First-principles data

When Zr4PdSn (P4/mcc, No. 124) is calculated with r2SCAN, the Im ε_inter at ħω = 0.5 eV is 74, the Im ε_inter at ħω = 0.75 eV is 56, the Im ε_inter at ħω = 1 eV is 42, the Im ε_inter at ħω = 1.25 eV is 28, the Im ε_inter at ħω = 1.5 eV is 24 and the Im ε_inter at ħω = 2 eV is 19.
When Sr4Cu3Al (Pmm2, No. 25) is calculated with r2SCAN, the Im ε_inter at ħω = 0.5 eV is 60, the Im ε_inter at ħω = 0.75 eV is 36, the Im ε_inter at ħω = 1 eV is 22, the Im ε_inter at ħω = 1.25 eV is 20, the Im ε_inter at ħω = 1.5 eV is 13 and the Im ε_inter at ħω = 2 eV is 9.4.
When Ba3Au4Ga2 (C2/m) is calculated with r2SCAN, the Im ε_inter at ħω = 3 eV is 3.8 and the Im ε_inter at ħω = 5 eV is 6.6.
When Hf2ZrNi2AuZn3 (Amm2, No. 38) is calculated with r2SCAN, the Im ε_inter at ħω = 3 eV is 13 and the Im ε_inter at ħω = 5 eV is 8.4.
We ran r2SCAN on Fe2Ga3 (P-3m1, No. 164) and found that its Im ε_inter at ħω = 0.5 eV is 34, its Im ε_inter at ħω = 0.75 eV is 25, its Im ε_inter at ħω = 1 eV is 24, its Im ε_inter at ħω = 1.25 eV is 24, its Im ε_inter at ħω = 1.5 eV is 26 and its Im ε_inter at ħω = 2 eV is 20.
We ran r²SCAN+rVV10 on Ir3AuBi8 (R-3, No. 148) and found that its Im ε_inter at ħω = 0.5 eV is 48, its Im ε_inter at ħω = 0.75 eV is 27, its Im ε_inter at ħω = 1 eV is 33, its Im ε_inter at ħω = 1.25 eV is 40, its Im ε_inter at ħω = 1.5 eV is 33 and its Im ε_inter at ħω = 2 eV is 32.
When Y10Ge3Bi3 (P-62m, No. 189) is calculated with r2SCAN, the Im ε_inter at ħω = 3 eV is 14 and the Im ε_inter at ħω = 5 eV is 10.
When LaBi2Cu2O4Te2 (I4/mmm, No. 139) is calculated with r²SCAN+rVV10, the Im ε_inter at ħω = 0.5 eV is 3.5, the Im ε_inter at ħω = 0.75 eV is 3.7, the Im ε_inter at ħω = 1 eV is 6.6, the Im ε_inter at ħω = 1.25 eV is 3.1, the Im ε_inter at ħω = 1.5 eV is 1.7 and the Im ε_inter at ħω = 2 eV is 3.2.
When SrTiPd2 (P4/mmm, No. 123) is calculated with r2SCAN, the Im ε_inter at ħω = 0.5 eV is 35, the Im ε_inter at ħω = 0.75 eV is 49, the Im ε_inter at ħω = 1 eV is 37, the Im ε_inter at ħω = 1.25 eV is 23, the Im ε_inter at ħω = 1.5 eV is 22 and the Im ε_inter at ħω = 2 eV is 13.
We ran r²SCAN+rVV10 on Sr3Pt2Bi4 (C2/m, No. 12) and found that its Im ε_inter at ħω = 3 eV is 11 and its Im ε_inter at ħω = 5 eV is 8.1.
When PrGeSi (Imma, No. 74) is calculated with r2SCAN, the Im ε_inter at ħω = 3 eV is 14 and the Im ε_inter at ħω = 5 eV is 10.
When NiGe (P4/nmm, No. 129) is calculated with r2SCAN, the Im ε_inter at ħω = 0.5 eV is 19, the Im ε_inter at ħω = 0.75 eV is 26, the Im ε_inter at ħω = 1 eV is 29, the Im ε_inter at ħω = 1.25 eV is 27, the Im ε_inter at ħω = 1.5 eV is 23 and the Im ε_inter at ħω = 2 eV is 25.
We ran r2SCAN on Sc3NiAl2 (P4/mmm) and found that its Im ε_inter at ħω = 3 eV is 15 and its Im ε_inter at ħω = 5 eV is 6.5.
We ran r²SCAN+rVV10 on BaAg2TeSe4 (I222, No. 23) and found that its Im ε_inter at ħω = 3 eV is 10 and its Im ε_inter at ħω = 5 eV is 6.7.
We ran r2SCAN on TiV2Mn3 (P4/mmm, No. 123) and found that its Im ε_inter at ħω = 0.5 eV is 43, its Im ε_inter at ħω = 0.75 eV is 43, its Im ε_inter at ħω = 1 eV is 43, its Im ε_inter at ħω = 1.25 eV is 26, its Im ε_inter at ħω = 1.5 eV is 22 and its Im ε_inter at ħω = 2 eV is 18.
When Y4Ni2Ga5 (P2/m, No. 10) is calculated with r2SCAN, the Im ε_inter at ħω = 3 eV is 12 and the Im ε_inter at ħω = 5 eV is 7.2.
We ran r2SCAN on LaYCoCu (Amm2, No. 38) and found that its Im ε_inter at ħω = 3 eV is 12 and its Im ε_inter at ħω = 5 eV is 6.5.
We ran r2SCAN on Mg2InAl (Pmmm) and found that its Im ε_inter at ħω = 3 eV is 7.5 and its Im ε_inter at ħω = 5 eV is 1.2.
When Sc3AgC (R-3c) is calculated with r2SCAN, the Im ε_inter at ħω = 0.5 eV is 33, the Im ε_inter at ħω = 0.75 eV is 22, the Im ε_inter at ħω = 1 eV is 15, the Im ε_inter at ħω = 1.25 eV is 13, the Im ε_inter at ħω = 1.5 eV is 12 and the Im ε_inter at ħω = 2 eV is 14.
We ran r2SCAN on Ta2NbZn (P21/m) and found that its Im ε_inter at ħω = 0.5 eV is 115, its Im ε_inter at ħω = 0.75 eV is 76, its Im ε_inter at ħω = 1 eV is 47, its Im ε_inter at ħω = 1.25 eV is 38, its Im ε_inter at ħω = 1.5 eV is 25 and its Im ε_inter at ħω = 2 eV is 18.
We ran r²SCAN+rVV10 on BaBi2CuS4 (Cmcm, No. 63) and found that its Im ε_inter at ħω = 3 eV is 16 and its Im ε_inter at ħω = 5 eV is 7.2.
We ran r2SCAN on Sc2AuSe (Cmcm) and found that its Im ε_inter at ħω = 0.5 eV is 64, its Im ε_inter at ħω = 0.75 eV is 35, its Im ε_inter at ħω = 1 eV is 19, its Im ε_inter at ħω = 1.25 eV is 16, its Im ε_inter at ħω = 1.5 eV is 13 and its Im ε_inter at ħω = 2 eV is 9.7.
When La2RhZn16 (R3m, No. 160) is calculated with r2SCAN, the Im ε_inter at ħω = 3 eV is 12 and the Im ε_inter at ħω = 5 eV is 7.4.
We ran r2SCAN on ThVB4 (Cmmm) and found that its Im ε_inter at ħω = 3 eV is 15 and its Im ε_inter at ħω = 5 eV is 11.